DFT results

Sc diffusion via vacancies in cubic CoSi2 (Fm-3m, No. 225) (starting from Sc_Co + V_Co, lowest-energy pair with Sc moved to the Si site) was studied in r2SCAN, where its scandium Bader net charge in the minimum-energy state equals 1.50 e, its Sc magnetic moment in the lowest-energy configuration equals 0 μ_B, its ground-state relaxation volume equals 11.4 Å3, its minimum Sc-Co distance in the ground state equals 2.53 angstrom and its minimum Sc-Si distance in the ground state equals 2.60 angstrom.
Within r²SCAN+rVV10, one Sc atom on free-standing monolayer h-BN with a Stone-Wales defect (where it lands from below) is found to have a Bader charge on the Sc atom of 0.99 e, a Hirshfeld atomic spin moment, Sc of 0.85 μ_B, a total magnetisation of 1 μ_B, a minimum Sc–N distance of 2.21 angstrom and a minimum Sc–B distance of 2.25 angstrom.